Simulation summary

crystal, space group, system, theory, remark, effective mass of electrons [m_e]
monoclinic Ga2Al3B3N8, Pm, -, PBEsol, -, 0.44
hexagonal indium monosulfide (InS), P63/mmc, "free-standing 2D crystal, N = 2 layers", LDA, -, 0.21
monoclinic AgAuAs2O6, C2/c, -, PBE, -, 0.84
rhombohedral ordered In0.5Ga0.5S0.5Se0.5, R3m, -, PBE+D3, -, 0.13
SnPtSe4, Imma, -, PBE, -, 0.38
ZnCdIn4O8, F-43m, -, mBJ, -, 0.31
rhombohedral ScInO3, R-3, -, PBEsol, -, 0.42
orthorhombic ordered W0.5Mo0.5O3, Pmn21, -, r2SCAN+rVV10, -, 0.82
orthorhombic Pb3S2Se, Immm, -, LDA, doubtful: the gap is so narrow that the bands may be inverted, 0.11
monoclinic Hf3S4Se2, Cm, "free-standing 2D crystal, N = 2 layers", PBE+D3(BJ), doubtful, 0.40
rhombohedral Ti4PdPt3SnSi3, R3m, -, PBEsol, -, 0.58
Ga3AlO6, Cm, -, PBEsol, -, 0.27
rhombohedral Sn2BiNbO6, R3, "free-standing 2D crystal, N = 2 layers", rev-vdW-DF2, -, 1.52
monoclinic Sc2AlN3, C2/m, -, PBEsol, -, 0.27
rhombohedral ZrSiC2, R3m, -, LDA, -, 0.48
Bi2Br3I3, Cm, -, PBE, -, 0.46
orthorhombic ordered Cd0.8Hg0.2Se, Imm2, -, r2SCAN, -, 0.06
AuGaGeTe4, I-4, -, PBE, doubtful: the gap is so narrow that the bands may be inverted, 0.03
rhombohedral ordered In0.5Ga0.5Se0.5Te0.5, R3m, "free-standing 2D crystal, 1-layer-thick film", PBE+D3(BJ), -, 0.15
trigonal Mg6Te5Se, P31m, -, PBE, -, 0.18
monoclinic BaSrCa4F12, C2/m, -, LDA, -, 0.53
monoclinic ordered Al0.875In0.125P0.25As0.25Sb0.5, Cm, -, PBE+D3, -, 0.19
triclinic LiAg3Mg2C4O12, P1, -, PBE, -, 0.75
monoclinic Zr3Ge3N8, C2, -, GLLB-SC, -, 0.63
trigonal ScGe2SbS5, P3m1, -, rVV10, doubtful, 0.74
monoclinic Zr3Si3N8, Pm, -, PW91, doubtful, 0.93
AgP2SbSe6, C2, -, LDA, doubtful, 0.22
BAs, P3m1, "sheet, 1 layer", GLLB-SC, -, 0.19
La2InGaO6, R-3, -, LDA (VWN), -, 0.53
trigonal ordered LiSe0.25S0.75, P3m1, -, r2SCAN, -, 0.49
orthorhombic ordered GeS0.5Se0.5, Pmc21, "free-standing 2D crystal, N = 2 layers", rev-vdW-DF2, doubtful, 1.70
cubic ZrSn3C4, P-43m, -, WC, -, 0.40